First-principles data

| Formula | Space group | Case | Functional | Result |
|---|---|---|---|---|
| In₂GaAlSe₄ | I4̄ | constrained to the In₂GaAlS₄ lattice | HSE06 | mean distance to the nearest neighbour 2.515 Å; mean distance from the Se site to its 2 nearest neighbours 2.357 Å |
| scheelite-type LuVO4 | I41/a | -3.6% biaxial strain in the (110) plane, other dimensions held | r2SCAN | mean distance to the nearest neighbour 1.800 Å; shortest distance from V to its first shell of neighbours 1.706 Å; longest distance from V to its first shell of neighbours 1.726 Å |
| Mo5V3 | Cmmm | on the lattice of Mo5Cr3 | PBEsol | mean distance to the nearest neighbour 2.606 Å; mean distance from the V site to its 8 nearest neighbours 2.619 Å |
| SrCd₃Ga₂ | P6/mmm | constrained to the SrAg₃Ga₂ lattice | r2SCAN | mean distance to the nearest neighbour 2.829 Å; mean distance from the Cd site to its 8 nearest neighbours 2.811 Å |
| Sn₃S | Pmm2 | +3% biaxial strain in (001), no Poisson relaxation | r2SCAN | mean distance to the nearest neighbour 2.853 Å; shortest distance from Sn to its first shell of neighbours 2.682 Å; longest distance from Sn to its first shell of neighbours 3.147 Å |
| SrIr₂B₂ | Fddd | +4.5% biaxial strain in (001), no Poisson relaxation | r2SCAN | mean distance to the nearest neighbour 2.376 Å; shortest distance from B to its first shell of neighbours 2.172 Å; longest distance from B to its first shell of neighbours 2.205 Å |
| BaIn₂O₄ | R3̄m | constrained to the BaBi₂O₄ lattice | HSE06+D3 | mean distance to the nearest neighbour 2.231 Å; mean distance from the In site to its first shell of neighbours 2.065 Å |
| MgSc₂O₄ | Cmce | constrained to the MgLu₂O₄ lattice | HSE06 | mean distance to the nearest neighbour 1.999 Å; mean distance from the Sc site to its 4 nearest neighbours 2.057 Å |
| Sr₂CoZnO₂S₂ | P3m1 | constrained to the Sr₂CoZnO₂Se₂ lattice | HSE06 | mean distance to the nearest neighbour 2.179 Å; mean distance from the S site to its 3 nearest neighbours 2.472 Å |
| MoPd7 | I4/mmm | -2.25% biaxial strain in the (100) plane, other dimensions held | r2SCAN | mean distance to the nearest neighbour 2.672 Å; shortest distance from Pd to its first shell of neighbours 2.654 Å; longest distance from Pd to its first shell of neighbours 2.776 Å |
| Pt2NiSi | Fmmm | on the lattice of Pt2NiGe | r2SCAN | mean distance to the nearest neighbour 2.451 Å; mean distance from the Si site to its 12 nearest neighbours 2.716 Å |
| Zn2Pb2GeO8 | C2/m | on the lattice of Zn2Sn2GeO8 | r2SCAN | mean distance to the nearest neighbour 1.940 Å; mean distance from the Pb site to its 6 nearest neighbours 2.156 Å |
| GeBiSbTe₄ | Cm | -3.6% biaxial strain in (100), no Poisson relaxation | r2SCAN+rVV10 | mean distance to the nearest neighbour 2.942 Å; shortest distance from Sb to its first shell of neighbours 2.940 Å; longest distance from Sb to its first shell of neighbours 3.181 Å |
| ZrAl3-type Pd₃In | - | -1.5% biaxial strain in (110), no Poisson relaxation | r2SCAN | mean distance to the nearest neighbour 2.769 Å; shortest distance from In to its first shell of neighbours 2.773 Å; longest distance from In to its first shell of neighbours 2.891 Å |
| Cu₂CdSiSe₂Te₂ | C2 | -3% uniaxial deformation along [001], cell otherwise fixed | HSE06 | mean distance to the nearest neighbour 2.424 Å; shortest distance from Te to its first shell of neighbours 2.507 Å; longest distance from Te to its first shell of neighbours 2.798 Å |
| Zr₂TiCN₂ | P3m1 | [0001], [11̄00] shear strain component = +2.4% | r2SCAN | mean distance to the nearest neighbour 2.225 Å; shortest distance from C to its first shell of neighbours 2.177 Å; longest distance from C to its first shell of neighbours 2.295 Å |